[HSE06 hybrid DFT] O vacancy near the interfaces of Hf0.5Zr0.5O2 over SiO2 on Si(001), 2.7 Å into the amorphous Hf0.5Zr0.5O2 from interface 2, the first interface of SiO2 with Hf0.5Zr0.5O2, at a site bonded to 1 Hf + 2 Zr (remark: one site in one model): spin-only total magnetic moment of the supercell, charge state +2 = 0.00 μ_B, shortest distance between neighboring atoms across the vacancy, Zr-Hf, charge state +2 = 3.19 Å